First-principles data

1. bixbyite In2O3 (Ia-3, #206), Ga–H defect pair (Ga_In–H_i), charge +1, on the In site with 6 O at 2.13 to 2.23 Å, atom: Ga with 5 O at 1.89 to 2.09 Å, part of the defect: HSE06 ΔSCF on r²SCAN geometries (remark: such values missed their lab check, which had only other elements) ΔEB(Ga 2p) relative to Ga_In (q = 0) 0.56 eV
2. a-Si3N4 surface bearing 4.3 NH2 groups and 4.3 NH groups per nm², reaction N-H* + PH3 → N-PH2* + H2, 1.16 nm² slab cell, gas phase at 10 Pa: transition-state theory on optB88-vdW//r²SCAN+rVV10 (remark: r2SCAN+rVV10 missed its lab check on sticking probabilities; its edge-sharing tetrahedra may be unusually reactive; one patch of a glass that a learned potential made; the slab has a lower form) base-10 logarithm of the per-site net rate in s⁻¹ at 150 °C, assuming no competing reactions -22.8, base-10 logarithm of the per-site net rate in s⁻¹ at 250 °C, assuming no competing reactions -18.4, base-10 logarithm of the per-site net rate in s⁻¹ at 350 °C, assuming no competing reactions -15.4, base-10 logarithm of the per-site net rate in s⁻¹ at 450 °C, assuming no competing reactions -13.2
3. α-cristobalite SiO2(101) with 4.9 single silanols per nm², surface O atom (bonded to H and Si, and to Al of the adsorbate; 0.2 Å above the adsorbate-free surface's top heavy atom) beside the adsorbed product of the step O-SiMe3* + Al2Me6 → O-Al2Me5* + SiMe4 (earlier: SiMe3(NMe2) binds at O-H and loses NMe2 as HNMe2), coverage 0.61 per nm²: r²SCAN on r²SCAN+rVV10 geometries (remark: the product may have lower forms) atoms-in-molecules (AIM) charge on O in the ground state -1.55 e, Bader charge of O with the core hole (hole charge included) -0.95 e
4. gaseous GaEt3(thf), thf: tetrahydrofuran: PBE0-D3(BJ) μ 4.46 D, HOMO level -6.19 eV, theoretical E_gap (HOMO-LUMO) 5.79 eV, zero-point vibrational energy (ZPVE) 821.5 kJ/mol, S° at T = 298 K 571 J/(mol K), harmonic wavenumber of the most intense infrared absorption 3019 cm⁻¹
5. B3 (zinc blende) Al0.67Sc0.33N substitutionally doped with 2.08 cation% Mg and 2.08 anion% O, fully relaxed, single Al31Sc16MgN47O SQS: r²SCAN+rVV10 (remark: not checked against measurements) cell length a 4.535 Å
6. polar orthorhombic (Pca21) HfO2 with Sc on 12.5% of the cation sites and compensating vacancies on 3.12% of the O sites, stress-free, one quasi-random Hf28Sc4O62 cell, uniform polarization reversal with the polar and spacer layers swapping roles: DFT (LDA) (remark: the same calculation in r2SCAN+rVV10 missed its lab check; real films switch at far lower fields) intrinsic coercive field from the maximum slope of the switching path, forward 11.3 MV/cm, intrinsic coercive field for backward switching, from the steepest slope of the energy path 11.3 MV/cm
7. orthorhombic NbPSe (Immm, #71), r2SCAN-relaxed structure, a < b < c: LAK + Boltzmann transport with a constant mean free path (remark: the same calculation in r2SCAN missed its lab check; so anisotropic that a polycrystal's value can lie far from the mean) apparent carrier density 1/(e·abs(⟨RH⟩)) at 295 K 1.01 ×10²² cm⁻³, Hall mobility μH at 295 K per nanometer of mean free path 2.34 cm² V⁻¹ s⁻¹
8. gas-phase dissociative ionization e⁻ + MoCl(PMe3)2 → Mo(PMe3)2⁺ + Cl + 2 e⁻: r²SCAN-D4//ωB97X-D3(BJ) (remark: not checked against measurements) minimum energy thermochemically required for the reaction at 0 K 8.93 eV
9. phosphosilicate glass (PSG) with P:Si = 1:8 (Si32P4O74 model), reaction P-O + HCl → P-Cl + H-O of one molecule with one P-O bond, one site chosen for a low-lying TS, d(P–O) = 1.6 Å, ∠P–O–P = 133°, 4 O on the attacked P, 2 P on the leaving O: PBE0-D3(BJ) on r²SCAN+rVV10 geometries (remark: the glass is a bond-switching model) theoretical zone-centre energy gap of the cell prior to the molecule's arrival 7.79 eV, theoretical cell bandgap at the Γ point with the molecule adjacent, prior to reaction 7.53 eV, theoretical Γ-point electronic gap of the cell in the reaction's final state 7.52 eV
10. TaN (P-6m2), F migration by the interstitial mechanism, at the highest saddle for diffusion in three dimensions, F next to 3 N and 4 Ta, host N displaced off the lattice sites: DFT (r2SCAN) ħω of F (softer of two modes perpendicular to the path, fixed host) 59 meV, vibrational quantum of F for the higher of two modes orthogonal to the reaction coordinate (rigid host) 86 meV
11. Si(001)-(2×1) with no spectator adsorbates around the reaction site, reaction H* + H* → H2(g) (recombinative desorption) at the two atoms of one dimer (Si-H and Ge-H), 2.36 nm² surface cell: transition-state theory on RPBE//r²SCAN+rVV10 (remark: r2SCAN+rVV10 missed its lab check on barriers; a higher saddle may lie on the way; other bonds change too; the surface rearranged as it relaxed) log10(k/s⁻¹) at 400 °C 0.3, log10(k/s⁻¹) at 600 °C 3.3, log10(k/s⁻¹) at 800 °C 5.3, log10(k/s⁻¹) at 1000 °C 6.6
12. Ta (Im-3m), in biaxial tension in (111), equal strains in the plane, free along its normal: DFT (r2SCAN) (remark: past the first instability in r2SCAN) in-plane normal stress component parallel to [1-10] at the stress maximum (positive if tensile) 35.5 GPa, normal stress σ acting in the plane at 90° to [1-10], at the highest point of the stress-strain curve (σ > 0 in tension) 35.5 GPa, d_min(Ta–Ta) at peak stress (neighbor pairs of the unstrained lattice) 2.51 Å, length of the longest original Ta–Ta bond at the stress maximum 3.79 Å